1. Cs2TlBiBr6 (Fm-3m, No. 225): r²SCAN+rVV10 volume 41.2 Å³ per atom